Q: What does DFT-r2SCAN give for HfZrTa2N4 [#160] (cell parameters taken from HfZrV2N4)?
A: The avg. NN distance r_NN is 2.158 Å and the mean Ta-site bond distance (CN = 6) is 2.147 Å.

Q: What does PET-OMat-S (machine-learned potential) give for Cu5In2 [#66]?
A: The mean atomic volume is 14.9 Å³ per atom.